Computed values

When the O-site Cl dopant in amorphous InGaZnO (In/Ga/Zn = 1/1/2) (at an O site originally bonded to In at 2.04 Å, Zn at 2.07 Å, Zn at 2.10 Å, In at 2.17 Å) is calculated with HSE06 (relaxed in HSE06) (remark: a learned potential made the glass; not checked against measurements; one site in one model; includes a lasting rearrangement of the glass), the trap depth E_c − E_t (−/+) is -0.36 eV.
When the O-site Cl dopant in amorphous InGaZnO (In/Ga/Zn = 1/4/1) (at an O site originally bonded to Zn at 1.96 Å, Zn at 1.98 Å, Ga at 2.02 Å, In at 2.17 Å) is calculated with r2SCAN (remark: a learned potential made the glass; not checked against measurements; one site in one model; in a larger cell the conduction band may take its electrons), the trap depth E_c − E_t (−/+) is -0.76 eV.
When missing oxygen atom in amorphous Ga-Zn oxide with an Ga-to-Zn atomic ratio of 1:5 (150-atom sample no. 2) is calculated with r2SCAN (remark: a learned potential made the glass; not checked against measurements; the RPA puts such levels lower in energy; corrected for the glass's own relaxation), the (+2/0) charge transition level below the conduction band minimum, between the most stable site of each charge state is -0.18 eV.
We ran HSE06 on substitutional N on the O site in amorphous In-Zn-O (In:Zn = 1:3) (at an O site originally bonded to Zn at 1.96 Å, Zn at 1.96 Å, Zn at 2.00 Å, Zn at 2.05 Å) (remark: a learned potential made the glass; not checked against measurements, and a related check on crystals missed; a single hole may be bound too weakly; one site in one model) and found that its trap depth E_c − E_t (0/+) is 1.09 eV, its trap depth E_c − E_t (−/0) is 0.82 eV, its trap level E_t − E_v (0/+) is 1.04 eV and its trap level E_t − E_v (−/0) is 1.32 eV.